compound; space group; system; method; remark; result; observed
Pt3In; Pm-3m; on the lattice of Ag3In; DFT (PBE); -; "density of states within about 0.2 eV of the Fermi level 0.949 states/eV per atom; mean Fermi velocity 3.278 10⁵ m/s; shear modulus (Hill average) 29.16 GPa; Young's modulus (Hill average) 78.45 GPa; elastic constant C11 117.5 GPa; elastic constant C12 67.99 GPa"; -
InAl2Sb3; I-4m2; -; DFT (PBEsol); -; electron effective mass 0.05 m_e; -
Mg2ZnO3; I4/mmm; +2.25% biaxial strain in the (001) plane; DFT (PBEsol); -; "longitudinal speed of sound in a polycrystal 7.715 km/s; transverse speed of sound in a polycrystal 4.545 km/s; elastic Debye temperature 701.8 K"; -
γ-VH2; -; -; r2SCAN meta-GGA; -; "density of states within about 0.2 eV of the Fermi level 0.454 states/eV per atom; mean Fermi velocity 3.567 10⁵ m/s"; -
rock-salt NaBr; Fm-3m; at p = 4 GPa; HSE06@PBE; -; theoretical band gap 5.83 eV; NaBr (NaCl structure, Fm-3m) at ambient pressure: band gap = 7.5 eV (approximate value)
Nb2MoB6; R-3m; -; DFT (PBEsol); -; "density 7.146 g/cm³; mean distance to the nearest neighbour 1.969 Å; lattice constant a 5.318 Å; lattice constant c 9.866 Å; mean distance from Nb to its 12 nearest neighbours 2.420 Å; mean distance from Mo to its 12 nearest neighbours 2.414 Å"; -
SiC; Cmmm; +2.25% shear, axes [010] and [100]; PBE+D3(BJ); -; "shear modulus (Hill average) 56.28 GPa; Young's modulus (Hill average) 145.7 GPa; energy relative to the unstrained cell 0.271 meV/atom; shear stress 0.292 GPa; Poisson's ratio (Hill average) 0.294"; "unstrained SiC (alpha, P63mc): Young's modulus = 483 GPa (single crystal, whisker, along its axis); unstrained SiC (phase not stated): Poisson's ratio = 0.17 (dense ceramic); unstrained SiC (α, P63mc): shear modulus = 191 GPa (polycrystal, dynamic resonance)"
3R-CaSi2; R-3m; at 4 GPa; optB88-vdW; -; resistivity times mean free path, ρλ (along c) 37.60 10⁻¹⁶ Ω m²; -
ZrPtGe; F-43m; -2% uniaxial strain parallel to [110]; DFT (PBEsol); -; lowest optical phonon at the zone centre (negative if imaginary) 175.9 cm⁻¹; -
Hf3GeO8; Immm; -; DFT (PBEsol); -; formation energy -3.12 eV/atom; -
HfPtSi; F-43m; (001) biaxial strain, ε = -1.2%; vdW-DF-C09; doubtful; electron effective mass 1.07 m_e; -
antiperovskite La3AlN; Pm-3m; fixed La3InN cell; DFT (PBEsol); -; "Drude plasma energy (mean over directions) 3.652 eV; resistivity times mean free path, ρλ (mean over directions) 18.48 10⁻¹⁶ Ω m²; Poisson's ratio (Hill average) 0.231; longitudinal speed of sound in a polycrystal 4.594 km/s; transverse speed of sound in a polycrystal 2.718 km/s; elastic Debye temperature 302.6 K"; -
KLaS2; R-3m; +1.5% biaxial strain in the (0001) plane; DFT-LDA; -; "energy relative to the unstrained cell 3.661 meV/atom; mean in-plane stress, positive in tension 1.420 GPa"; -
TaHfC2; P-3m1; -; DFT-LDA; -; lowest optical phonon at the zone centre (negative if imaginary) 43.83 cm⁻¹; -
zinc-blende ZnS; F-43m; (001) biaxial strain, ε = +2.4%; GW (G0W0@PBE); -; theoretical band gap 3.20 eV; unstrained ZnS (zincblende, F-43m): band gap = 3.8 eV (direct)
ScAlN2; R-3m; +3.38% shear strain between [0001] and [11-20]; DFT (PBEsol); -; static dielectric constant 32.1; -